Computed values

r2SCAN gives Ba2 F8 K1 Tl1 [P2/m, no. 10] a field gradient Vzz (Ba) of 8.35 ×10²¹ V/m², a field gradient's asymmetry (Ba) of 0.17, a quadrupole coupling size (Ba) of 47.7 MHz and a highest NQR line (Ba) of 23.9 MHz. r2SCAN+U+rVV10 predicts that Br6 Cr1 Ir1 [C2, no. 5] has a mean Bader basin volume (Cr) of 10.1 Å³, a mean Bader basin volume (Ir) of 16.2 Å³ and a mean Bader basin volume (Br) of 30.7 Å³. HSE06 gives F1 O4 P1 U1 [Pnma, no. 62] a calculated band gap of 3.36 eV. r2SCAN+U+rVV10 gives Cl5 Cr1 K1 Mn1 [C2/c, no. 15] a mean Bader basin volume (K) of 21.4 Å³, a mean Bader basin volume (Mn) of 14.0 Å³, a mean Bader basin volume (Cr) of 12.0 Å³ and a mean Bader basin volume (Cl) of 31.9 Å³. r2SCAN predicts that SmPt2Si2 [P4/nmm] has a states at Fermi level with spin-orbit coupling of 0.46 per eV per atom. r2SCAN gives Ag1 La2 Ru1 [P2/m, no. 10] a unscreened plasma energy of free electrons of 4.04 eV, a least unscreened plasma energy over polarisations of 3.66 eV, a lowest plasmon of 10.91 eV, a plasmonic quality −ε1/ε2 at 633 nm of 0.10, a sunlight absorbed by an opaque piece of 43 % and a daylight through a 10 nm film of 20 %. r2SCAN predicts that Rh1 Sc1 Y3 [C2/m, no. 12] has an electrons per atom (filled shells, Y 4d) of 2.0, a band centre from the Fermi level (filled shells, Y 4d) of -1.41 eV, an electrons per atom (filled shells, Sc 3d) of 1.7, a band centre from the Fermi level (filled shells, Sc 3d) of -1.41 eV, an electrons per atom (filled shells, Rh 4d) of 8.4 and a band centre from the Fermi level (filled shells, Rh 4d) of -3.12 eV. r2SCAN predicts that Ag1 S12 Ti6 [C2/m, no. 12] has an elastic constant (C44) of 46.8 GPa, an elastic constant (C55) of 25.3 GPa, an elastic constant (C66) of 15.7 GPa, an elastic constant (C15) of -7.3 GPa, an elastic constant (C25) of -7.4 GPa and an elastic constant (C35) of -35.5 GPa. r2SCAN+rVV10 gives Y2B6O10(OH)4·H2O [C2/c, no. 15] a field gradient Vzz (Y) of -4.69 ×10²¹ V/m² and a field gradient's asymmetry (Y) of 0.92. r2SCAN gives C1 S5 Ta4 [C2/m, no. 12] a volume of 17.2 Å³ per atom. r2SCAN predicts that Ir1 Rh4 Zn5 [P4/mmm, no. 123] has a mean Bader charge (Rh) of -0.46 e, a mean Bader charge (Ir) of -0.65 e and a mean Bader charge (Zn) of 0.50 e. r2SCAN gives Ba2CuGa2 [C2/m] a plasma frequency of 2.44 eV, a rms Fermi velocity of 3.26 ×10⁵ m/s, a resistivity times mean free path of 30.1 ×10⁻¹⁶ Ω m², a lowest plasma frequency of 2.21 eV, a highest plasma frequency of 2.79 eV and a resistivity times mean free path along best axis of 25.7 ×10⁻¹⁶ Ω m².